A recoiling N atom in BN (hexagonal BN structure, bonded to 3 B, 192-atom cell at 0 K, at r2SCAN+rVV10's lattice, kicked about 3° off [10-10], 57° from pointing at a bonded neighbour, on a line that passes 0.1 Å from the B atom 2.9 Å ahead, one trajectory after a recoil of 32.6 eV) was studied in PBEsol on r²SCAN geometries (remark: not checked against measurements), where its trajectory's peak potential energy above that of the defect-free crystal equals 23.95 eV.
The As recoil in InGaAs2 (CuAu-ordered zinc blende lattice, site with 2 Ga and 2 In neighbours, 144-atom simulation cell at 0 K, 17.2 eV recoil launched along [-1 0.25 0.08], 41° from the nearest bond direction, its line passing 1.6 Å from the Ga atom 1.9 Å in front, single trajectory) was studied in r²SCAN molecular dynamics, where its potential energy relative to the perfect crystal at 6.41 fs equals 0.90 eV, its potential energy relative to the perfect crystal at 8.14 fs equals 1.44 eV, its potential energy relative to the perfect crystal at 11.72 fs equals 2.82 eV, its potential energy relative to the perfect crystal at 19.51 fs equals 5.23 eV, its potential energy relative to the perfect crystal at 28.25 fs equals 5.27 eV and its potential energy relative to the perfect crystal at 39.94 fs equals 6.15 eV.
Within r²SCAN molecular dynamics, a recoiling N atom in Si2N2O (sinoite structure, axes c < b < a, bonded to 3 Si, 200-atom cell at 0 K, kicked about 3° off [001], 63° from pointing at a bonded neighbour, on a line that passes 0.2 Å from the N atom 4.8 Å ahead, one trajectory after a recoil of 61.6 eV) is found to have a potential energy relative to the perfect crystal at 25.85 fs of 26.94 eV, a potential energy relative to the perfect crystal at 39.23 fs of 36.99 eV, a potential energy relative to the perfect crystal at 57.89 fs of 44.59 eV, a potential energy relative to the perfect crystal at 87.37 fs of 43.95 eV, a potential energy relative to the perfect crystal at 129.7 fs of 40.62 eV and a potential energy relative to the perfect crystal at 195.41 fs of 36.90 eV.
The Hf recoil in hafnium dioxide (HfO2) (P2₁/c baddeleyite, a < b < c, β = 99°, CN = 7 (O), 192-atom box at 0 K, primary knock-on aimed ~3° off [001], 31° from any bond direction, straight-line track 1.1 Å from the O atom lying 1.8 Å ahead, E_PKA = 39.1 eV, single trajectory) was studied in r2SCAN meta-GGA (remark: not checked against measurements), where its trajectory's peak potential energy above that of the defect-free crystal equals 27.83 eV.
A recoiling Ga atom in GaSb (F-43m) (bonded to 4 Sb, 144-atom cell at 0 K, kicked about 3° off [-1-1-1], 68° from pointing at a bonded neighbour, on a line that passes 2.3 Å from the Sb atom 4.5 Å ahead, one trajectory after a recoil of 6.31 eV) was studied in RPBE on r²SCAN geometries (remark: not checked against measurements), where its trajectory's peak potential energy above that of the defect-free crystal equals 4.27 eV.
Within r²SCAN molecular dynamics, the Si recoil in silicon dioxide (SiO2) (α-quartz type, 4-fold O coordination, 180 atoms per supercell, 0 K, a single 46.9 eV knock-on event about 3° off [0001], at 42° to the vector to a bonded atom, aimed 0.9 Å wide of the O atom 4.3 Å downrange) is found to have a potential energy relative to the perfect crystal at 36.71 fs of 32.83 eV, a potential energy relative to the perfect crystal at 55.16 fs of 31.61 eV, a potential energy relative to the perfect crystal at 82.89 fs of 34.92 eV, a potential energy relative to the perfect crystal at 124.14 fs of 33.10 eV, a potential energy relative to the perfect crystal at 184.8 fs of 31.13 eV and a potential energy relative to the perfect crystal at 275.71 fs of 26.93 eV.
Within r²SCAN molecular dynamics, the Al recoil in aluminium arsenide (AlAs) (#216) (144-atom simulation box at 0 K, individual trajectory at recoil energy 10.9 eV, 4 bonded As neighbours, impulse along [0.27 -0.77 1] at 48° to the direction towards one of them, Al atom 3.9 Å forward along the recoil axis and 1.0 Å off it) is found to have a potential energy relative to the perfect crystal at 35.69 fs of 5.48 eV, a potential energy relative to the perfect crystal at 55.44 fs of 7.36 eV, a potential energy relative to the perfect crystal at 83.64 fs of 8.30 eV, a potential energy relative to the perfect crystal at 122.59 fs of 8.86 eV, a potential energy relative to the perfect crystal at 181.03 fs of 7.68 eV and a potential energy relative to the perfect crystal at 273.56 fs of 7.72 eV.
The Ga recoil in gallium(III) phosphide (GaP) (#216) (144-atom simulation box at 0 K, individual trajectory at recoil energy 11.9 eV, 4 bonded P neighbours, impulse along [0.34 0.92 -1] at 49° to the direction towards one of them, Ga atom 3.7 Å forward along the recoil axis and 1.0 Å off it) was studied in PBEsol on r²SCAN geometries (remark: not checked against measurements), where its trajectory's peak potential energy above that of the defect-free crystal equals 8.41 eV.
The Te recoil in antimony tritelluride (Sb2Te3) (tetradymite-type host, struck atom bonded to 3 Sb, 140-atom supercell, 0 K, lattice from r2SCAN+rVV10, kick about 3° from [11-20], 42° from a neighbour bond, straight-line path 0.2 Å from the Te atom 4.3 Å ahead, one MD trajectory after a 8.29 eV recoil) was studied in r2SCAN meta-GGA (remark: not checked against measurements), where its trajectory's peak potential energy above that of the defect-free crystal equals 6.10 eV.
The Al recoil in aluminium antimonide (AlSb) (#216) (144-atom simulation box at 0 K, individual trajectory at recoil energy 7.57 eV, 4 bonded Sb neighbours, impulse along [0.34 0.92 -1] at 49° to the direction towards one of them, Al atom 4.2 Å forward along the recoil axis and 1.1 Å off it) was studied in PBEsol on r²SCAN geometries (remark: not checked against measurements), where its trajectory's peak potential energy above that of the defect-free crystal equals 5.53 eV.
The Si recoil in trisilicon tetranitride (Si3N4) (β-Si3N4, CN = 4 (N), 182 atoms, T = 0 K, recoil along the Miller–Bravais direction [-0.54 0.06 0.49 -1], 34° from the closest bond vector, passing 0.3 Å from the Si atom 3.0 Å along the path, one MD run at E_PKA = 97.2 eV) was studied in RPBE on r²SCAN geometries (remark: not checked against measurements), where its trajectory's peak potential energy above that of the defect-free crystal equals 68.22 eV.
Within PBEsol on r²SCAN geometries, a recoiling Si atom in SiGe (F-43m) (bonded to 4 Ge, 144-atom cell at 0 K, kicked along [-1 0.15 0.55], 46° from pointing at a bonded neighbour, on a line that passes 1.1 Å from the Ge atom 4.5 Å ahead, one trajectory after a recoil of 29.7 eV) (remark: not checked against measurements) is found to have a trajectory's peak potential energy above that of the defect-free crystal of 20.21 eV.
Within PBEsol on r²SCAN geometries, the O recoil in indium gallium zinc oxide (InGaZnO4) (layered, Ga/Zn ordering, b < a < c, PKA with 1 Ga and 3 In nearest neighbours, 182 atoms at 0 K, fired in the [-0.93 1 -0.13] direction, 51° from the closest bond, track passing 0.7 Å from the O atom 3.3 Å ahead, one simulation of a 20.6 eV kick) (remark: not checked against measurements; may be off, as a trajectory didn't conserve energy well) is found to have a trajectory's peak potential energy above that of the defect-free crystal of 14.10 eV.